Simulation summary

According to HSE06 hybrid DFT, the (0001) surface of TmH3 (P63/mmc) (12.8 Å film) (remark: doubtful: it includes the strain energy of another functional's geometry) has a specific surface energy of 0.59 J m⁻².